Calculated properties

cubic Al₃InAs₄ (space group #215), +0.5% uniaxial strain along [110]
functional: r²SCAN
strain-induced change in total energy: 0.200 meV atom⁻¹
uniaxial stress (tension positive): 0.532 GPa

SnSi2O6 (space group C222)
functional: PBE0
calculated minimum direct band gap: 5.916 eV